| Compound | Space group | System | Method | Remark | Result |
|---|---|---|---|---|---|
| orthorhombic InPd$_{4}$Sn | Cmmm | - | DFT-r2SCAN | - | average DOS within approximately ±0.2 eV of the Fermi level 0.370 states/eV per atom |
| rhombohedral InSSc$_{2}$ | R-3m | - | AM05 | - | average DOS within approximately ±0.2 eV of the Fermi level 0.497 states/eV per atom; mean magnitude of the group velocity on the Fermi surface 4.020 10⁵ m/s |
| hexagonal In$_{3}$Sn | P6$_{3}$/mmc | - | SCAN+rVV10 | doubtful | average DOS within approximately ±0.2 eV of the Fermi level 0.448 states/eV per atom |
| Zr2NiAu | Pmc21 | - | DFT-r2SCAN | - | average DOS within approximately ±0.2 eV of the Fermi level 0.898 states/eV per atom |
| Fe2CoAlC | P4/mmm | at 6 GPa | DFT-PBEsol | - | average DOS within approximately ±0.2 eV of the Fermi level 0.949 states/eV per atom; DOS spin polarization near E$_{F}$ -23.33 %; maximum atom-resolved spin moment 0.716 μ_B; spin-orbit-induced magnetic anisotropy energy (positive for an easy axis) -0.022 meV per atom; magnetocrystalline anisotropy energy density (positive for an easy axis) -0.355 MJ/m³; element-resolved orbital moment for the most magnetic element 0.009 μ_B |
| Cu2HfP2 | P-3m1 | -1.5% biaxial strain in the (0001) plane, other dimensions held | optB88-vdW | - | average DOS within approximately ±0.2 eV of the Fermi level 0.129 states/eV per atom; strain energy E$_{s}$ 7.232 meV per atom; average in-plane stress (tensile positive) -5.074 GPa |
| tetragonal CaCo$_{2}$Pb$_{2}$ | I4/mmm | - | HISS+SOC | doubtful: the cells may be in different spin or electronic states, so their differences needn't come from the stated change | average DOS within approximately ±0.2 eV of the Fermi level 0.354 states/eV per atom |
| rhombohedral Cu$_{3}$Pt$_{4}$ | R3 | -0.5% uniaxial strain along [1-100] | WC | - | average DOS within approximately ±0.2 eV of the Fermi level 0.815 states/eV per atom |
| Ni2Se | Cmcm | - | optB88-vdW | - | average DOS within approximately ±0.2 eV of the Fermi level 1.112 states/eV per atom |
| rhombohedral Si$_{2}$TaV | R-3m | - | DFT-r2SCAN | - | average DOS within approximately ±0.2 eV of the Fermi level 0.695 states/eV per atom; mean magnitude of the group velocity on the Fermi surface 3.920 10⁵ m/s |
| tetragonal Cu$_{5}$Ta$_{3}$ | P4/mmm | +1.6% biaxial strain in the (001) plane | optB88-vdW | - | average DOS within approximately ±0.2 eV of the Fermi level 0.903 states/eV per atom |
| tetragonal Mn$_{2}$P$_{2}$Sc | I4/mmm | - | LDA (VWN) | - | average DOS within approximately ±0.2 eV of the Fermi level 0.932 states/eV per atom; DOS spin polarization near E$_{F}$ -23.09 %; maximum atom-resolved spin moment 0.399 μ_B |
| tetragonal Al$_{4}$Au$_{3}$GeLa$_{2}$ | P-4m2 | - | DFT-PBEsol | - | average DOS within approximately ±0.2 eV of the Fermi level 0.385 states/eV per atom |
| Au5Pd | P4/mmm | - | DFT-r2SCAN | - | average DOS within approximately ±0.2 eV of the Fermi level 0.305 states/eV per atom |
| tetragonal Cd$_{5}$Sc$_{4}$Zr | P4/mmm | - | BEEF-vdW | - | average DOS within approximately ±0.2 eV of the Fermi level 1.123 states/eV per atom |
| trigonal C$_{2}$NbTa | P-3m1 | at 8 GPa | DFT-r2SCAN | doubtful | average DOS within approximately ±0.2 eV of the Fermi level 0.451 states/eV per atom |
| monoclinic NiSi | C2/m | - | DFT (LDA) | - | average DOS within approximately ±0.2 eV of the Fermi level 0.312 states/eV per atom |
| tetragonal HfN$_{5}$Zr$_{4}$ | I4/mmm | - | AM05 | - | average DOS within approximately ±0.2 eV of the Fermi level 0.327 states/eV per atom |
| trigonal Pt$_{2}$S$_{3}$Te | P3m1 | - | DFT (LDA) | doubtful: it relaxed to a cell whose proportions differ from the given one's by over 8% | average DOS within approximately ±0.2 eV of the Fermi level 0.278 states/eV per atom |
| tetragonal MoPd$_{5}$Si$_{4}$ | P4/mmm | - | MS-B86bl | - | average DOS within approximately ±0.2 eV of the Fermi level 0.447 states/eV per atom |
| Sc3AsSeS | Imm2 | -0.5% biaxial strain in the (001) plane | DFT-PBEsol | - | average DOS within approximately ±0.2 eV of the Fermi level 0.440 states/eV per atom; strain energy E$_{s}$ 0.516 meV per atom; average in-plane stress (tensile positive) -0.957 GPa |
| Rh2CoNiAl4 | P4/mmm | - | WC | - | average DOS within approximately ±0.2 eV of the Fermi level 0.412 states/eV per atom |
| orthorhombic BMn | Cmcm | +3% biaxial strain in the (001) plane | DFT-r2SCAN | - | average DOS within approximately ±0.2 eV of the Fermi level 0.414 states/eV per atom; mean magnitude of the group velocity on the Fermi surface 3.630 10⁵ m/s; DOS spin polarization near E$_{F}$ 1.35 %; maximum atom-resolved spin moment 2.508 μ_B |
| tetragonal Co$_{3}$Ni$_{2}$ | P4/mmm | - | r2SCAN+rVV10 | - | average DOS within approximately ±0.2 eV of the Fermi level 0.752 states/eV per atom; DOS spin polarization near E$_{F}$ -62.13 %; maximum atom-resolved spin moment 1.988 μ_B |
| cubic Fe$_{7}$Ge | Fm-3m | - | SCAN+rVV10 | - | average DOS within approximately ±0.2 eV of the Fermi level 0.680 states/eV per atom; DOS spin polarization near E$_{F}$ -45.40 %; maximum atom-resolved spin moment 2.856 μ_B |
| InMoIr2 | P4/mmm | on the lattice of MgMoIr2 | DFT-r2SCAN | - | average DOS within approximately ±0.2 eV of the Fermi level 0.431 states/eV per atom; mean magnitude of the group velocity on the Fermi surface 6.643 10⁵ m/s |
| WCo2Ni | P4/mmm | +2.4% uniaxial strain along [001], other dimensions held | BEEF-vdW | doubtful: the average over energy may be far from the value at the Fermi level itself, and can even change the other way | average DOS within approximately ±0.2 eV of the Fermi level 0.632 states/eV per atom |
| GaNi2Al | Fm-3m | - | MS2 | - | average DOS within approximately ±0.2 eV of the Fermi level 0.425 states/eV per atom; mean magnitude of the group velocity on the Fermi surface 7.141 10⁵ m/s |
| tetragonal Rh$_{2}$TaV$_{5}$ | P-4m2 | +1% biaxial strain in the (001) plane | DFT-r2SCAN | doubtful: the average over energy may be far from the value at the Fermi level itself, and can even change the other way | average DOS within approximately ±0.2 eV of the Fermi level 0.706 states/eV per atom |
| tetragonal CoGa$_{5}$Zr | P4/mmm | - | mBEEF | - | average DOS within approximately ±0.2 eV of the Fermi level 0.357 states/eV per atom |
| SrPtGa2Si | I4mm | at 10 GPa | AM05 | - | average DOS within approximately ±0.2 eV of the Fermi level 0.374 states/eV per atom |
| Mg4Pt2GaSn | P-6m2 | +0.5% uniaxial strain along [1-100] | r2SCAN-L | - | average DOS within approximately ±0.2 eV of the Fermi level 0.178 states/eV per atom |